Simulation summary

1. ordered SnAs₀.₅P₀.₅ (R3̄m, rhombohedral): r²SCAN Sn 5s PDOS per atom integrated over occupied states 1.5, tin 5s band centre (filled states only, Fermi level at zero) -6.92 eV, Sn 5p PDOS per atom integrated over occupied states 2.1, As 4s PDOS per atom integrated over occupied states 1.7, arsenic 4s band centre (filled states only, Fermi level at zero) -10.87 eV, As 4p PDOS per atom integrated over occupied states 3.6
2. iodargyrite (silver iodide): r2SCAN+rVV10 Ag 4d PDOS per atom integrated over occupied states 9.9, normalized first moment of the occupied Ag 4d projected density of states about the VBM -3.12 eV, I 5p PDOS per atom integrated over occupied states 5.5, normalized first moment of the occupied I 5p projected density of states about the VBM -2.68 eV